Computed values

TaTiSi4 (Amm2, #38), neutral Ti(Si) center (site 3 of 4), relative to the pure elements, supercell of 30 atoms by GGA-PBEsol -> E_form 0.44 eV
Ge4Si (I-4m2, #119), neutral Va(Ge) center (site 2 of 5), in the silicon-rich limit, using a cell of 50 atoms by r²SCAN -> E_form 3.57 eV
PtPdSi (I-4m2), neutral Pd-on-Si antisite, 24-atom cell, from the pure elements by GGA-PBE (remark: doubtful: it includes the strain energy of another functional's geometry) -> E_form 3.18 eV
Al2Ga5Sb7 (Imm2, #44), neutral Va(Ga) center (site 2 of 3), relative to the pure elements, supercell of 28 atoms by GGA-PBEsol (remark: doubtful) -> E_form 2.06 eV
NbYO4 (P2/c, #13), neutral Va(O) center (3-fold site), relative to the pure elements, supercell of 24 atoms by MACE-MPA-0+D3(BJ) (machine-learned potential) -> E_form 5.58 eV
B12P6As3BiSb2 (Pm), neutral B vacancy (site 7 of 9), 24-atom cell, from the pure elements by PET-MAD-S 1.6 (machine-learned potential) -> E_form 1.00 eV
MoW3S2Se6 (Pm, #6), neutral Mo(W) center (site 2 of 3), relative to the pure elements, supercell of 24 atoms by DFT-LDA (remark: doubtful: it includes the strain energy of another functional's geometry) -> E_form -0.35 eV
K3TaNb2O9 (Amm2), neutral Nb vacancy, 30-atom cell, from the pure elements by SevenNet-l3i5 (machine-learned potential) -> E_form 12.71 eV
NaRbH2O2 (Pm, #6), neutral Va(O) center (6-fold site), relative to the pure elements, supercell of 36 atoms by GGA-PBEsol -> E_form 3.64 eV
Si3Ge3N8 (Pm), neutral Si-on-Ge antisite (site 2 of 3), 28-atom cell, from the pure elements by GGA-PBE -> E_form -2.50 eV
NiRuSi4 (P4/mmm, #123), neutral Si(Ni) center, relative to the pure elements, supercell of 24 atoms by GGA-PBE -> E_form 1.79 eV
MoSSe (P-6m2), neutral S-on-Mo antisite (next to 6 Se), 24-atom cell, from the pure elements by rVV10 -> E_form 4.71 eV
SnAlAg6 (Pmm2, #25), neutral Va(Sn) center, relative to the pure elements, supercell of 32 atoms by GGA-PBE (remark: doubtful) -> E_form 0.96 eV
Ti2ZrPb3O9 (Cmm2, #35), neutral Va(Ti) center, relative to the pure elements, supercell of 30 atoms by MACE-MPA-0+D3(BJ) (machine-learned potential) -> E_form 11.84 eV
GaIn3O6 (R3), neutral In vacancy (site 1 of 3), 40-atom cell, from the pure elements by revPBE (remark: doubtful: it includes the strain energy of another functional's geometry) -> E_form 7.90 eV
Ni3CoSi8 (Pmmm, #47), neutral Va(Si) center (next to 4 Ni), relative to the pure elements, supercell of 24 atoms by PW91 -> E_form 1.33 eV
WMoTe4 (P-6m2), neutral Te vacancy (next to 3 Mo), 24-atom cell, from the pure elements by GGA-PBE (remark: doubtful: it includes the strain energy of another functional's geometry) -> E_form 2.58 eV
Ti2CN (P-3m1, #164), neutral Va(C) center (site 2 of 2), relative to the pure elements, supercell of 48 atoms by SevenNet-l3i5 (machine-learned potential) -> E_form 0.91 eV
GeSi3O8 (Cmmm, #65), neutral Va(O) center (site 1 of 3), relative to the pure elements, supercell of 24 atoms by MACE-MPA-0 (machine-learned potential) -> E_form 5.81 eV
LiBC5 (Amm2), neutral B interstitial, 28-atom cell, from the pure elements by GGA-PBEsol (remark: doubtful: it includes the strain energy of another functional's geometry) -> E_form 3.74 eV
Si3C2Ge (Pmm2, #25), neutral Va(C) center (site 1 of 3), relative to the pure elements, supercell of 24 atoms by GGA-PBEsol -> E_form 1.93 eV
Al3Sc2YN6 (C2, #5), neutral N(i) center, relative to the pure elements, supercell of 36 atoms by SevenNet-l3i5 (machine-learned potential) -> E_form 0.85 eV
YGa3 (P63/mmc), neutral Y-on-Ga antisite, 24-atom cell, Ga-rich by MACE-MPA-0 (machine-learned potential) -> E_form 2.95 eV
SnZnAs2 (R3m, #160), neutral As(Zn) center, relative to the pure elements, supercell of 28 atoms by r²SCAN -> E_form 2.33 eV
Sn2CuAu (P-6m2, #187), neutral Cu(Au) center, relative to the pure elements, supercell of 32 atoms by r²SCAN -> E_form 0.41 eV
PtPd3Ni2Si3 (Amm2), neutral Pd vacancy (site 2 of 2), 36-atom cell, from the pure elements by GGA-PBE (remark: doubtful: it includes the strain energy of another functional's geometry) -> E_form 1.43 eV
Ti3LaSi4 (Pm, #6), neutral Va(Si) center (site 2 of 4), relative to the pure elements, supercell of 32 atoms by r²SCAN (remark: doubtful: it includes the strain energy of another functional's geometry) -> E_form 0.47 eV
Ga2In3As5 (Cm, #8), neutral Va(In) center (site 2 of 3), relative to the pure elements, supercell of 30 atoms by DFT-LDA (remark: doubtful: it includes the strain energy of another functional's geometry) -> E_form 3.19 eV
ZnGe2SiTe2 (R3m), neutral Ge vacancy (next to 3 Ge and 1 Zn), 24-atom cell, from the pure elements by PET-OMat-S (machine-learned potential) (remark: doubtful: it includes the strain energy of another functional's geometry) -> E_form 1.28 eV
ZrHfGe2O8 (C2, #5), neutral Va(O) center (site 2 of 2), relative to the pure elements, supercell of 24 atoms by PW91 (remark: doubtful: it includes the strain energy of another functional's geometry) -> E_form 3.57 eV
CaGa2GeTe (P63mc), neutral O interstitial, 30-atom cell, from the pure elements by GGA-PBE -> E_form -3.62 eV
wurtzite AlN (P63mc), neutral Al vacancy, 36-atom cell, N-rich by DFT-LDA (remark: doubtful: it includes the strain energy of another functional's geometry) -> E_form 6.35 eV